We ran LAK on r²SCAN geometries on a Zn atom (bonded to 4 O; 3.91 Å from the defect) at an O vacancy holding one H (charge -1; as H on metal; the missing O was bonded to 1 In, 1 Ga and 2 Zn; nearest metals Zn at 1.8 Å, In at 2.0 Å, Ga at 2.2 Å, Zn at 2.3 Å and In at 3.4 Å) in InGaZnO4 (amorphous, quench rate = 270 K/ps) (remark: such values missed their lab check; a learned potential made the glass; it may ionize in a larger cell; metals trap two of the electrons, and in HSE06 such forms are almost never as stable as charge +1; includes a lasting rearrangement of the glass) and found that its electric quadrupole interaction constant C_Q(⁶⁷Zn) is 15.1 MHz.